DFT results

- near-interface Ga dangling bond (three N neighbours) with an extra O, Al2SiO5 on GaN(0001), distance from interface 1 0.8 Å, within GaN, (0001) Ga-face in contact with Al2SiO5: DFT (r2SCAN) (remark: one site in one model; the site was built around H, so may be tight; a lower structure may be missing; the passivant also bonds to other atoms; includes a wider rearrangement of the stack; not checked against measurements) passivation reaction energy (negative if exothermic) exchanging atoms with O2 molecules (Fermi level at mid-gap of GaN) -1.08 eV, passivation reaction energy (negative if exothermic) from H2O, releasing H2 (Fermi level at mid-gap of GaN) 1.40 eV
- SiO2 layer on Si0.75Ge0.25(110) strained to match silicon in-plane, Si dangling bond (backed by three Si, a centre of the Pb family) with added O near the interface, at a depth of 0.8 Å in the Si0.75Ge0.25 from interface 2: HISS (remark: one site in one model; the site was built around H, so may be tight; a lower structure may be missing; the passivant also bonds to other atoms; the defect moves or rebonds away from this site; not checked against measurements) passivation reaction energy (negative if exothermic) exchanging atoms with O2 molecules (Fermi level at mid-gap of Si0.75Ge0.25) -3.29 eV, passivation reaction energy (negative if exothermic) from H2O, releasing H2 (Fermi level at mid-gap of Si0.75Ge0.25) -0.53 eV